Simulation summary

CsZn2GaSe4 [I222] / PBEsol / formation enthalpy: -0.63 eV per atom
Ti2VMoSi4 [Pmm2, orthorhombic] / PBEsol / lowest zone-centre optic mode frequency (negative when imaginary): 120.1 1/cm / electron-phonon coupling strength λ: 0.507 / electronic mean free path at T = 300 K: 6.318 nm